Au₉Sn (C2/m, monoclinic), (1 0 0) face, 9.3 Å film by PBEsol (remark: doubtful) → D(E) averaged from about 0.2 eV below to about 0.2 eV above EF 0.303 states/eV per atom
CaNi₂Ga (P6₃/mmc, hexagonal) by PBEsol → lowest optical phonon frequency at Γ (imaginary shown as negative) 45.67 cm⁻¹
AuAl (Pnma, orthorhombic), point defect Zn(Al), 12.5% Zn by PBEsol → D(E) averaged from about 0.4 eV below to about 0.4 eV above EF 0.230 states/eV per atom
La₃In₄Ge (I4/mcm, tetragonal), point defect V(Ge)⁰, 32-atom cell, from the pure elements by r2SCAN+SOC (remark: doubtful: it includes the strain energy of another functional's geometry) → defect formation enthalpy ΔHf 1.0 eV
Ni8PtSi3 (P-1), middle pair by PBEsol → D(E) averaged from about 0.4 eV below to about 0.4 eV above EF 0.710 states/eV per atom
CaAg2In (P63/mmc), (10-10) surface, 8.2 Å film by WC → D(E) averaged from about 0.2 eV below to about 0.2 eV above EF 0.596 states/eV per atom
CaMgIn (P4/nmm, tetragonal), (1 0 0) face, 4.4 Å film by HSE06 (remark: doubtful: it includes the strain energy of another functional's geometry) → γ_surf 0.7 J/m2
InBiO₄ (P2/c, monoclinic), point defect Cl(O) (next to 2 Bi and 1 In), 1 in 16 by PBEsol → calculated maximum bandgap in the neighbourhood of the Fermi energy 1.415 eV, calculated occupied-unoccupied gap 0.000 eV